DFT results

| compound | space group | case | theory | remark | result |
|---|---|---|---|---|---|
| Zn₂Pt₁₉Ag₁₅ | Cm, no. 8 | long dopant–dopant distance | DFT-PBEsol | doubtful: the cell, or its vacuum, may be too small for this result | E(pair) − E(isolated defects) -0.135 eV |
| Rb2NaMnH6 | P-3m1 | - | TASK | - | net magnetic moment μ 0.40 Bohr magnetons per atom |
| AuSn4 | I41/a | (110) surface, 4.4 Å film | DFT-r2SCAN | - | work function φ 4.32 eV |
| KAuO₂(100) surface | Cmcm, no. 63 | t_film = 10.8 Å | DFT-PBEsol | - | surface formation energy 0.21 J/m² |